ordered In0.875Ga0.125As0.125Sb0.875 [#8], V(Sb)[0] defect (site 5 of 7), 48-atom cell by DFT (PBEsol) → computed E_LUMO − E_HOMO 0.000 eV
In4GaBAs6 [P1], Ge substituting for B, 1 in 4 by DFT-LDA → computed E_LUMO − E_HOMO 0.000 eV
TlTaF6 [#225], substitutional vanadium on the tantalum site, 1 in 4 by hybrid DFT (HSE06) → computed E_LUMO − E_HOMO 3.144 eV
OsTlO3 [#148] by DFT (r2SCAN) (remark: doubtful: the cells may be in different spin or electronic states, so their differences needn't come from the stated change) → computed E_LUMO − E_HOMO 0.062 eV
NaNiAsO4 [#148], Mo(As) defect, 1 in 6 by HISS → computed E_LUMO − E_HOMO 2.962 eV, total spin magnetic moment of the cell 11 μ_B, largest on-site spin moment 1.775 μ_B
Zn2SiO4-V [#74], Ga(Si) defect, 1 in 4 by DFT (r2SCAN) → computed E_LUMO − E_HOMO 0.000 eV
SnGe5 [#186], Li(i)[0] defect, 48-atom cell by SCAN → computed E_LUMO − E_HOMO 0.000 eV
ZnV2O6 [#38], Zn(V)[0] defect (7-fold site), 36-atom cell by DD-r2SCANH → computed E_LUMO − E_HOMO 1.935 eV, total spin magnetic moment of the cell 3 μ_B, largest on-site spin moment 1.740 μ_B
InCrO2 [#166], Mg(Cr) defect, 1 in 7 by hybrid DFT (HSE06) → computed E_LUMO − E_HOMO 0.000 eV, total spin magnetic moment of the cell 17 μ_B, largest on-site spin moment 2.872 μ_B
W2Mo2S5Te3 [P3m1], Sb substituting for Te (site 3 of 3), 1 in 9 by r2SCAN+D3(BJ) → computed E_LUMO − E_HOMO 0.000 eV
Ag2CuAsSe4 [#82], Sn(As) defect, 1 in 5 by r2SCAN+D3(BJ)-ATM → computed E_LUMO − E_HOMO 0.000 eV
MgAu2F8 [#14], Ag(Mg) defect, 1 in 4 by HISS → computed E_LUMO − E_HOMO 3.559 eV, total spin magnetic moment of the cell 1 μ_B, largest on-site spin moment 0.735 μ_B